Crystal & Space group & Functional & Energy of mixing from Tl4C2TeSe and Tl4C2TeS in the R3m structure [meV/atom] \\
\hline
Tl8C4Te2SeS & R3m & DFT-PBEsol & 0.022 \\